When Li-Ta co-doped wurtzite AlN with 16.7% Li and 16.7% Ta on the cation sites (zero external stress, random alloy modelled by one Al32Li8Ta8N48 SQS) is calculated with r2SCAN+rVV10, the crystal volume per cation-sublattice site is 21.74 Å³, the lattice parameter ratio c/a is 1.505 and the mean wurtzite u value is 0.4007.
We ran r2SCAN+rVV10 on r2SCAN geometries on an Li atom inserted into amorphous Zr2Al2O7 (total charge +1, EF halfway between the band edges, sample mean over cells with the metal at each cell's lowest-energy site) (remark: not checked against measurements; a learned potential made the glass) and found that its solution energy referenced to bulk Li is -2.31 eV and its insertion energy relative to an isolated Li atom is -3.93 eV.
We ran PBE0-D3(BJ) on the gas-phase reaction BCl2(NEt2) → BCl2(NHEt) + C2H4 and found that its magnitude of the imaginary vibrational frequency at the first-order saddle point is 2064 cm^-1, its transition-state C-H bond length (bond being broken) is 1.343 Å, its transition-state N-C bond length (bond being broken) is 2.111 Å and its N···H separation in the TS structure for the nascent bond is 1.444 Å.
When the formation of Ru(CH3C(O)CHC(CH2)O)(acac)2* + OH* from Ru(acac)3* + O* over Ru(10-15) (acac: acetylacetonate) is calculated with harmonic transition-state theory on optB88-vdW//rev-vdW-DF2 (remark: the same calculation in rev-vdW-DF2 missed its lab check on barriers), the log₁₀(k1/s⁻¹), forward step, per site with θ = 1 for each adsorbed reactant, T = 200 °C is -1.5, the log₁₀(k1/s⁻¹), forward step, per site with θ = 1 for each adsorbed reactant, T = 300 °C is 0.7, the log₁₀(k1/s⁻¹), forward step, per site with θ = 1 for each adsorbed reactant, T = 400 °C is 2.2 and the log10 of the backward rate constant in site⁻¹ s⁻¹ at 300 °C and unit coverages is -2.4.
We ran HSE06 on r2SCAN geometries on an In atom (bonded to 5 O; to 4 O without the defect; 3.57 Å from the defect) at an O vacancy (charge +2; the missing O was bonded to 3 In; nearest metals In at 2.2 Å, In at 2.2 Å, In at 2.8 Å, In at 3.3 Å and In at 3.6 Å) in amorphous oxide of In and Zn in the atomic ratio 2:1 (remark: such values missed their lab check, which had only other elements; a learned potential made the glass; includes a lasting rearrangement of the glass) and found that its ¹¹⁵In nuclear quadrupole coupling constant (C_Q) is -232 MHz.
We ran G0W0 from r2SCAN + r2SCAN relaxation energies on Pt at an interstitial site (Pt_{i}) in 2H-AlN (remark: a lower state may be missing; not converged with the cell's size; spin-orbit coupling matters here, and is left out; less sure for a partly filled d or f shell; the host's gap may be too narrow; not checked against measurements) and found that its ε(0/2-) − Ev is 5.56 eV.
We ran binary-encounter-Bethe (BEB) theory on Hartree-Fock orbitals with an ωB97M-V threshold on gaseous TaF5(OMe2) (name: (dimethyl ether)pentafluorotantalum) (remark: not checked against measurements; Hartree-Fock's electronic state may differ from DFT's) and found that its σ_ion (total, electron impact, 100 eV) is 14.0 Å², its σ_ion (total, electron impact, 200 eV) is 12.7 Å², its σ_ion (total, electron impact, 500 eV) is 8.28 Å² and its σ_ion (total, electron impact, 1000 eV) is 5.25 Å².
We ran r2SCAN on r2SCAN+rVV10 geometries on a free-standing (110) film of 8 cation layers cut from polar orthorhombic (Pca21) HfO2 (polar axis c, with 1 NH3 taken up on each face per 36 Å² cell) (remark: not checked against measurements) and found that its surface formation energy (mean of both faces, relative to the crystal and free NH3 at 0 K) is 1.13 J/m², its energy measured from the monoclinic (P21/c) bulk and a reservoir of free NH3 at 0 K is 382.4 meV per cation, its bulk energy difference ΔE, parent phase minus monoclinic (P21/c) phase is 61.7 meV per cation and its average adsorption energy E_ads per NH3 molecule, referenced to the clean slab (negative if favourable) is -1.585 eV.